When scission of surface-bound CCHCHCHC into surface-bound CHCHC and CHC on Ru(0001) is calculated with RPBE//rev-vdW-DF2, the activation barrier from the adsorbed reactant is 1.82 eV. When BH3* → BH2* + H* on Mo(110) precovered with 10.7 O/nm² (slab cell with a surface area of 1.12 nm²) is calculated with rev-vdW-DF2 (remark: this method missed its lab check on clean surfaces' barriers; the layer has a lower arrangement that the search missed; the barrier may be far too high, as the path may not begin at the reactant's lowest pose; the layer rearranges into a higher form than its reference, and a lower one may exist; the barrier may be too low, as DFT didn't follow the whole path), the activation barrier from the adsorbed reactant is 0.77 eV and the energy of the transition state less that on the clean surface, both relative to the gas is 1.29 eV. When the reaction RhO(cod)* → Rh(cod)* + O* on Rh(111) (cod: 1,5-cyclooctadiene) is calculated with r2SCAN+rVV10//rev-vdW-DF2 (remark: the same calculation in rev-vdW-DF2 missed its lab check; the slab's lower magnetic state isn't used), the activation barrier from the adsorbed reactant is 0.11 eV. When CH3F* → CH3* + F* on C49 TiSi2(021) (Si-terminated, a < c < b setting) is calculated with optB88-vdW//rev-vdW-DF2 (remark: the same calculation in rev-vdW-DF2 missed its lab check), the activation barrier from the adsorbed reactant is 0.82 eV and the energy of the transition state relative to the gas-phase reactant is 0.58 eV. When the bond scission of adsorbed Al(CH3)Br2 that gives AlBr2* and CH3* on the Al-terminated (110) surface of Al3Ti is calculated with optB88-vdW//rev-vdW-DF2 (remark: the same calculation in rev-vdW-DF2 missed its lab check), the activation barrier from the adsorbed reactant is 0.35 eV and the energy of the transition state relative to the gas-phase reactant is -1.50 eV. We ran rev-vdW-DF2 on BN* → B* + N* on Al-terminated γ-TiAl(110) (remark: this method missed its lab check) and found that its activation barrier from the adsorbed reactant is 0.83 eV. We ran r2SCAN+rVV10//rev-vdW-DF2 on MoO(HCl)(NH)Cl2_ads → MoO(NH)Cl2_ads + HCl_ads on Mo2N(001) (β phase, Mo/N surface termination) (remark: the same calculation in rev-vdW-DF2 missed its lab check; only an estimate, as no saddle converged) and found that its activation barrier from the adsorbed reactant is 0.28 eV. We ran rev-vdW-DF2 on the reaction RhCp(CO)* → Rh(Cp)* + CO* on Si-terminated MnP-type RhSi(011) (axes b < a < c) (remark: this method missed its lab check) and found that its activation barrier from the adsorbed reactant is 0.05 eV. We ran rev-vdW-DF2 on the elementary step Ti(HBr)(NH2)* → Ti(NH2)* + HBr* on TiN(100) with mixed N/Ti termination (remark: this method missed its lab check; freeing the products takes more than this barrier; a reactant or product has no intact minimum) and found that its activation barrier from the adsorbed reactant is 0.48 eV. We ran RPBE//rev-vdW-DF2 on the reaction Rh(CO)* → Rh* + CO* on Al/Rh-terminated RhAl(110) and found that its activation barrier from the adsorbed reactant is 0.56 eV. When the surface dissociation step SiH2Cl2* + * → SiHCl2* + H* on Co/Si-terminated CoSi(100) is calculated with rev-vdW-DF2 (remark: this method missed its lab check; it probably has a faster way to split), the activation barrier from the adsorbed reactant is 0.30 eV and the energy of the transition state relative to the gas-phase reactant is -1.36 eV. We ran optB88-vdW//rev-vdW-DF2 on the surface reaction CO2(a) → CO(a) + O(a) on Ir(111) at a pre-existing CO coverage of 5.8 nm⁻² (slab cell with a surface area of 1.03 nm²) (remark: the same calculation in rev-vdW-DF2 missed its lab check on clean surfaces' barriers) and found that its activation barrier from the adsorbed reactant is 0.81 eV, its reverse activation barrier from the separately adsorbed products is 1.23 eV, its energy of the transition state relative to the gas-phase reactant is 0.51 eV and its energy of the transition state less that on the clean surface, both relative to the gas is 0.19 eV. We ran optB88-vdW//rev-vdW-DF2 on *CH2CH → *CH2C + *H on RuAl(100) (Al-terminated) (remark: the same calculation in rev-vdW-DF2 missed its lab check) and found that its activation barrier from the adsorbed reactant is 1.07 eV. When the reaction SiF3* → SiF2* + F* on Si-terminated tetragonal WSi2(112) is calculated with optB88-vdW//rev-vdW-DF2 (remark: the same calculation in rev-vdW-DF2 missed its lab check; the saddle has no imaginary mode on a rigid slab), the activation barrier from the adsorbed reactant is 0.46 eV. We ran rev-vdW-DF2 on *SiCl2F2 → *SiClF2 + *Cl on TaSi2(10-12) (Si-terminated) (remark: this method missed its lab check) and found that its activation barrier from the adsorbed reactant is 0.65 eV and its energy of the transition state relative to the gas-phase reactant is 0.32 eV. When the dissociation of adsorbed CH3CCH3 into adsorbed CH3CCH2 and H on W(110) is calculated with RPBE//rev-vdW-DF2, the activation barrier from the adsorbed reactant is 0.03 eV. We ran rev-vdW-DF2 on the reaction SiClF3* → SiClF2* + F* on Si-terminated CoSi2(111) (remark: this method missed its lab check) and found that its activation barrier from the adsorbed reactant is 1.06 eV and its energy of the transition state relative to the gas-phase reactant is 0.80 eV. When Al3Sc(111), Al/Sc-terminated: cyclo[CH2CH2CH2CHCH]* → cyclo[CH2CH2CHCHCH]* + H* is calculated with r2SCAN+rVV10//rev-vdW-DF2 (remark: the same calculation in rev-vdW-DF2 missed its lab check), the activation barrier from the adsorbed reactant is 0.73 eV and the energy of the transition state relative to the gas-phase reactant is -0.24 eV. We ran RPBE//rev-vdW-DF2 on the reaction SiHCl* → SiCl* + H* on Mo/Si-terminated tetragonal MoSi2(110) (remark: the path may rise further; the barrier may be far too high, as the path may not begin at the reactant's lowest pose; only an estimate, as no saddle converged) and found that its activation barrier from the adsorbed reactant is 0.52 eV. We ran optB88-vdW//rev-vdW-DF2 on cyclo[CH(SiI2)CHCHCHCH]* to cyclo[CH(SiI)CHCHCHCH]* + I* over Ni-terminated δ-Ni2Si(100) (axes b < a < c) (remark: the same calculation in rev-vdW-DF2 missed its lab check) and found that its activation barrier from the adsorbed reactant is 0.06 eV. We ran r2SCAN+rVV10//rev-vdW-DF2 on the reaction Hf(N(CH3)2)2(NH2)* → Hf(N(CH3)2)2* + NH2* on Hf/N-terminated HfN(100) (remark: the same calculation in rev-vdW-DF2 missed its lab check; the program warned about an electronic state) and found that its activation barrier from the adsorbed reactant is 0.89 eV. We ran optB88-vdW//rev-vdW-DF2 on the dissociation of adsorbed CH3N(C)CHCN(CH2)CH3 into adsorbed CH3N(C)CHCN(CH)CH3 and H on Co(0001) (remark: the same calculation in rev-vdW-DF2 missed its lab check) and found that its activation barrier from the adsorbed reactant is 0.52 eV. We ran rev-vdW-DF2 on the NiSi(010) surface step CH3CH2CH(ad) → CH3CH2C(ad) + H(ad) (Ni/Si-terminated, cell edges b < a < c) (remark: this method missed its lab check) and found that its activation barrier from the adsorbed reactant is 0.84 eV. We ran optB88-vdW//rev-vdW-DF2 on the dissociation of adsorbed CHCHCHCHCHCH into adsorbed CHCHCHCHCHC and H on Ni(111) (remark: the same calculation in rev-vdW-DF2 missed its lab check) and found that its activation barrier from the adsorbed reactant is 0.64 eV. When the reaction Ru(tmm)(CO)* → Ru(tmm)* + CO* on Ru/Si-terminated CsCl-type RuSi(110) (tmm: trimethylenemethane) is calculated with rev-vdW-DF2 (remark: this method missed its lab check), the activation barrier from the adsorbed reactant is 0.53 eV. We ran rev-vdW-DF2 on the reaction Ta(CH3)3Cl* → Ta(CH3)2Cl* + CH3* on Al-terminated Al3Ta(110) (remark: this method missed its lab check) and found that its activation barrier from the adsorbed reactant is 0.64 eV. When the decomposition of the NbH adsorbate to Nb and H adatoms on silicon-terminated NbSi2(10-12) is calculated with optB88-vdW//rev-vdW-DF2 (remark: the same calculation in rev-vdW-DF2 missed its lab check; the surface itself rearranges), the activation barrier from the adsorbed reactant is 0.50 eV. When Co(CH2CHCH2)* → Co* + CH2CHCH2* on the Al/Co-terminated (110) surface of CoAl is calculated with rev-vdW-DF2 (remark: this method missed its lab check; the program warned about an electronic state; the saddle has no imaginary mode on a rigid slab), the activation barrier from the adsorbed reactant is 0.65 eV. When CH3C(CH3)CH3* → CH3C(CH2)CH3* + H* on the N-terminated ε-TaN(10-11) surface is calculated with rev-vdW-DF2 (remark: this method missed its lab check), the activation barrier from the adsorbed reactant is 0.11 eV. We ran optB88-vdW//rev-vdW-DF2 on the elementary step cyclo-CH(SiCl2)CHCHCHCH* → (Cp)* + SiCl2* on the Si termination of IrSi(011) (cell axes b < a < c) (remark: the same calculation in rev-vdW-DF2 missed its lab check) and found that its activation barrier from the adsorbed reactant is 1.17 eV.